Computed values

When the reaction Ge-O + HBr → Ge-Br + H-O of one molecule with one Ge-O bond in amorphous GeO2 (mean over 3 typical bonds) is calculated with r2SCAN on r2SCAN+rVV10 geometries (remark: barely checked against measurements; a learned potential made the glass; probably about 0.2 eV too low, to judge by coupled cluster on molecules; at some sites the attacked bond doesn't fully break; at some sites a higher saddle may lie on the way), the transition state energy E<sub>TS</sub> (referenced to the free gas and pristine glass) is 0.90 eV and the barrier height from the molecule's lowest-energy configuration adjacent to the bond is 0.94 eV. When an O atom (bonded to 2 In and 2 Zn; 3.74 Å from the defect) at interstitial H (charge -1; as a hydroxyl; nearest metals Zn at 2.4 Å, Ga at 2.5 Å, Ga at 2.5 Å, Ga at 2.6 Å and Zn at 3.3 Å) in amorphous 2:1:3 indium-gallium-zinc oxide is calculated with LAK on r2SCAN geometries (remark: such values missed their lab check; a learned potential made the glass; metals trap two of the electrons, and in HSE06 such forms are almost never as stable as charge +1; includes a lasting rearrangement of the glass), the ¹⁷O quadrupole coupling constant (C_Q) is -3.29 MHz. We ran r2SCAN on r2SCAN+rVV10 geometries on 2H-MoTe<sub>2</sub> (space group P63/mmc) with F replacing 1% of the Te atoms (2.6×10²⁰ cm⁻³) (layered bulk, q = 0 dopants in a periodic supercell, cell fixed at the host r2SCAN+rVV10 lattice, dopant site m, spin-orbit coupling not included) (remark: not checked against measurements; another form is close in energy, and other methods may prefer it; other states lie between the host-like edges) and found that its theoretical gap between occupied and unoccupied bands of the doped supercell at the sampled k-points is 0.620 eV. We ran optB88-vdW//rev-vdW-DF2 on the reaction 5/2 Zr(CH3O)(MeCp)2(CH3)(g) + Si2Cl6(g) → ZrSi2(s) + 3/2 ZrCl4(g) + 5 cyclo[C(CH2)CHCHCHCH](g) + 5/4 C2H2(g) + 5/2 CO(g) + 35/4 H2(g) (remark: this method missed its lab check, putting depositions too far uphill) and found that its ZPE-uncorrected reaction energy (electronic energies only) is 17.76 eV, its ΔG<sub>rxn</sub> (200 °C, each gas at 1 bar) is 5.18 eV, its ΔG<sub>rxn</sub> (300 °C, each gas at 1 bar) is 3.05 eV and its ΔG<sub>rxn</sub> (400 °C, each gas at 1 bar) is 0.90 eV.